{"compound": "monoclinic ZnFrH3", "space_group": "P21/c", "method": "DFT-r2SCAN", "electron mass (along b) [m_e]": 0.33, "electron mass (at 2° from c) [m_e]": 0.73, "electron mass (at 2° from the normal to the bc plane) [m_e]": 11}
{"compound": "orthorhombic Mo2O11P2", "space_group": "Pnma", "method": "DFT-r2SCAN", "electron mass (along b) [m_e]": 1.4, "electron mass (along a) [m_e]": 5.5, "electron mass (along c) [m_e]": 8.5}
{"compound": "rhombohedral TiAg2TeO6", "space_group": "R3", "method": "DFT-r2SCAN", "electron mass (in the ab plane) [m_e]": 0.40, "electron mass (along c) [m_e]": 1.1}
{"compound": "trigonal SrSiTeO6", "space_group": "P312", "method": "DFT-r2SCAN", "electron mass (in the ab plane) [m_e]": 0.49, "electron mass (along c) [m_e]": 0.88}
{"compound": "triclinic Mn3TiSb2P6O24", "space_group": "P1", "method": "r2SCAN+U", "electron mass (at 10° from [011]) [m_e]": 2.2, "electron mass (at 12° from [110]) [m_e]": 4.6, "electron mass (at 8° from [101]) [m_e]": 10}
{"compound": "RuSe2Br6", "space_group": "C2/m", "method": "r2SCAN+rVV10", "electron mass (at 15° from [101]) [m_e]": 0.60, "electron mass (along b) [m_e]": 1.6, "electron mass (at 31° from c) [m_e]": 7.0}
{"compound": "NaEuGeO4", "space_group": "Pnma", "method": "DFT-r2SCAN", "electron mass (along b) [m_e]": 10, "electron mass (along c) [m_e]": 32}
{"compound": "monoclinic Li2Rb2P2S6", "space_group": "C2/m", "method": "r2SCAN+rVV10", "electron mass (along b) [m_e]": 0.38, "electron mass (at 4° from c) [m_e]": 0.69, "electron mass (at 4° from the normal to the bc plane) [m_e]": 2.4}
{"compound": "orthorhombic CaSi6N8", "space_group": "Imm2", "method": "DFT-r2SCAN", "electron mass (along b) [m_e]": 0.85, "electron mass (along a) [m_e]": 1.4, "electron mass (along c) [m_e]": 3.4}
{"compound": "monoclinic NpPaNa2N4", "space_group": "P2/m", "method": "DFT-r2SCAN", "electron mass (along b) [m_e]": 5.3, "electron mass (at 9° from [10−1]) [m_e]": 12, "electron mass (at 8° from [101]) [m_e]": 23}
{"compound": "rhombohedral GdSiTe3", "space_group": "R-3", "method": "r2SCAN+rVV10", "electron mass (in the ab plane) [m_e]": 0.47, "electron mass (along c) [m_e]": 36}
{"compound": "monoclinic Nb3K2O5Cl7", "space_group": "C2/c", "method": "DFT-r2SCAN", "electron mass (along b) [m_e]": 8.3, "electron mass (at 5° from [10−1]) [m_e]": 13, "electron mass (at 21° from the normal to the ab plane) [m_e]": 28}
{"compound": "tetragonal Mg2CaSbN", "space_group": "P4/mmm", "method": "DFT-r2SCAN", "electron mass (in the ab plane) [m_e]": 0.094, "electron mass (along c) [m_e]": 0.87}
{"compound": "monoclinic K2AsS3", "space_group": "C2/m", "method": "r2SCAN+rVV10", "electron mass (along b) [m_e]": 0.96, "electron mass (at 12° from [101]) [m_e]": 0.98, "electron mass (at 6° from [10−1]) [m_e]": 2.8}
{"compound": "Cr2(PO4)I", "space_group": "P21/c", "method": "r2SCAN+U", "electron mass (at 14° from the normal to the ab plane) [m_e]": 2.3}
{"compound": "monoclinic PuCdPb2O6", "space_group": "C2/m", "method": "DFT-r2SCAN", "electron mass (along c) [m_e]": 5.7, "electron mass (normal to the bc plane) [m_e]": 30, "electron mass (along b) [m_e]": 47}
{"compound": "Rb2Li14Pb3O14", "space_group": "Immm", "method": "DFT-r2SCAN", "electron mass (along a) [m_e]": 0.45, "electron mass (along b) [m_e]": 0.70, "electron mass (along c) [m_e]": 0.74}
{"compound": "monoclinic AlAuS2", "space_group": "C2/c", "method": "DFT-r2SCAN", "electron mass (at 26° from c) [m_e]": 0.16, "electron mass (along b) [m_e]": 0.37, "electron mass (at 19° from [101]) [m_e]": 0.78}
{"compound": "orthorhombic Cs2Pd3P4O14", "space_group": "Cmc21", "method": "DFT-r2SCAN", "electron mass (along a) [m_e]": 7.7, "electron mass (along c) [m_e]": 8.1}
{"compound": "monoclinic MnK2I2Br2", "space_group": "C2/m", "method": "r2SCAN+U+rVV10", "electron mass (along b) [m_e]": 0.62, "electron mass (at 14° from the normal to the bc plane) [m_e]": 12, "electron mass (at 14° from c) [m_e]": 13}
{"compound": "triclinic MnCa2SbO6", "space_group": "P-1", "method": "r2SCAN+U", "electron mass (at 22° from [1−10]) [m_e]": 1.6, "electron mass (at 22° from the normal to the ab plane) [m_e]": 1.8, "electron mass (at 6° from [110]) [m_e]": 3.8}
{"compound": "tetragonal Sc2K2As2O", "space_group": "I4/mmm", "method": "DFT-r2SCAN", "electron mass (in the ab plane) [m_e]": 0.21}
{"compound": "monoclinic TiAl2La3O9", "space_group": "C2/m", "method": "r2SCAN+U", "electron mass (at 11° from [10−1]) [m_e]": 0.55, "electron mass (at 24° from the normal to the ab plane) [m_e]": 0.65, "electron mass (along b) [m_e]": 0.68}
{"compound": "monoclinic Ga2TeSeS", "space_group": "Cc", "method": "r2SCAN+rVV10", "electron mass (at 4° from a) [m_e]": 0.26, "electron mass (along b) [m_e]": 0.32, "electron mass (at 4° from the normal to the ab plane) [m_e]": 1.0}
{"compound": "Pb2WF8", "space_group": "P-1", "method": "r2SCAN+U+rVV10", "electron mass (at 28° from the normal to the ac plane) [m_e]": 32, "electron mass (at 19° from [110]) [m_e]": 33}
{"compound": "triclinic C15H12N4O4", "space_group": "P-1", "method": "r2SCAN+rVV10", "electron mass (at 22° from [110]) [m_e]": 2.5, "electron mass (at 8° from [10−1]) [m_e]": 7.3}
{"compound": "monoclinic Sr6TeSe3S2", "space_group": "C2/m", "method": "r2SCAN+rVV10", "electron mass (at 2° from the normal to the bc plane) [m_e]": 0.43, "electron mass (across that direction) [m_e]": 0.38}
{"compound": "C16H10HgN4O2", "space_group": "P-1", "method": "r2SCAN+rVV10", "electron mass (at 24° from [1−10]) [m_e]": 0.75, "electron mass (at 13° from c) [m_e]": 1.3, "electron mass (at 23° from [110]) [m_e]": 1.7}
{"compound": "monoclinic SnY2Cl8", "space_group": "C2/m", "method": "r2SCAN+rVV10", "electron mass (along b) [m_e]": 1.1, "electron mass (at 31° from c) [m_e]": 1.6, "electron mass (at 12° from [10−1]) [m_e]": 2.2}
{"compound": "orthorhombic K3B5O10H2", "space_group": "Fdd2", "method": "DFT-r2SCAN", "electron mass (along a) [m_e]": 0.53, "electron mass (along c) [m_e]": 0.57, "electron mass (along b) [m_e]": 0.70}
{"compound": "triclinic C20H20S2", "space_group": "P-1", "method": "r2SCAN+rVV10", "electron mass (at 7° from a) [m_e]": 2.3, "electron mass (at 18° from the normal to the ab plane) [m_e]": 8.8}
{"compound": "monoclinic BiAgRbBr6", "space_group": "C2", "method": "r2SCAN+rVV10", "electron mass (along b) [m_e]": 7.5, "electron mass (along [101]) [m_e]": 11, "electron mass (at 3° from [10−1]) [m_e]": 32}